| Compound | Symmetry | System | Method | Remark | Result |
|---|---|---|---|---|---|
| HfZrO4 | Pc | Ga on Hf's site next to Sr on Hf's site, an ordered alloy | HSE06 | the host may rearrange around Ga_Hf–Sr_Hf(0) | spin magnetic moment in the 0 charge state 1 Bohr magnetons |
| ZrBi | Cmcm | (001) surface, ending in Bi over Zr | r²SCAN | - | work function Φ 4.49 eV |
| ordered Ga0.875Al0.125P | F-43m | electron self-trapping | r²SCAN | no self-trapped carrier was found | E_trap 0.00 eV |
| Ga2ZnO4 spinel | - | zinc interstitial | HSE06 | further charges may be stable | ε(+2/+1) − Ev 4.27 eV; Ec − ε(+2/+1) 0.13 eV; ε(+1/0) − Ev 4.37 eV; Ec − ε(+1/0) 0.03 eV |
| CuAu-ordered InGaP2 | P-4m2 | Mg on In's site | r²SCAN with HSE06 band edges | - | ε(0/−1) − Ev 0.04 eV; Ec − ε(0/−1) 1.71 eV |
| YbRbS2(10-11) surface | R-3m | terminated by a half-occupied layer of S over a half-occupied layer of Yb, a half-occupied layer of S and Rb | r²SCAN+rVV10 | - | isotropic surface stress f (tensile positive) 0.6 N/m |
| ZnSrSb2(001) surface | Pnma | terminated by ZnSrSb2 over ZnSrSb2 | r²SCAN+rVV10 | - | specific surface energy 0.67 J/m^2 |
| MoTa2S6 | Cm | - | r²SCAN+rVV10 | - | mean atomic volume 19.0 A^3/atom |
| InTeO3F | P2_1/c | neutral indium vacancy, μ_In at the In-rich limit | r²SCAN+rVV10 | - | unrelaxed defect formation energy 10.86 eV; net moment change 1 Bohr magnetons |
| orthorhombic Sr2SiO4(100) surface | - | terminated by a half-occupied layer of Sr2O2 over Sr, O, 2 O, Si, Si, 2 O, O, Sr and Sr2O2, from the bulk band edges | HSE06 | - | ionization energy 5.15 eV |
| SnZnCu2Se3S | P1 | aluminum dopant on a tin site, growth conditions giving the lowest defect formation energy | r²SCAN with HSE06 band edges | - | formation energy at the VBM for charge state 0 0.92 eV; formation energy at the VBM for charge state -1 0.96 eV |
| Sc2ZnSe4(111) surface | Fd-3m | terminated by a half-occupied layer of Sc over Zn, from the bulk band edges | r²SCAN | - | ionization energy 4.66 eV |
| Cr2FeSe4(100) surface | C2/m | terminated by a half-occupied layer of Fe over Se | r²SCAN | - | site-projected magnetic moment of the outermost Fe atoms 3.15 Bohr magnetons; site-projected magnetic moment of the outermost Cr atoms 2.80 Bohr magnetons |
| InGa7N8 | Cm | Mg on Ga's site, site 2a at 0.09 0 0.67 | HSE06 | further charges may be stable | ε(0/−1) − Ev 0.12 eV; Ec − ε(0/−1) 2.57 eV |
| SnPtTe | Pca2_1 | antimony dopant on a tellurium site, growth conditions giving the lowest defect formation energy | r²SCAN with HSE06 band edges | - | formation energy at the VBM for charge state 0 0.58 eV; formation energy at the VBM for charge state -1 0.58 eV |
| Mg2Si2AsP3 | C2 | phosphorus vacancy, on the 4c site with fractional coordinates (0.25, 0.26, 0.71) | DD-RSH-CAM | - | ε(+3/+2) − Ev 0.40 eV; Ec − ε(+3/+2) 1.70 eV; ε(+2/+1) − Ev 0.40 eV; Ec − ε(+2/+1) 1.69 eV; ε(+1/0) − Ev 1.14 eV; Ec − ε(+1/0) 0.95 eV |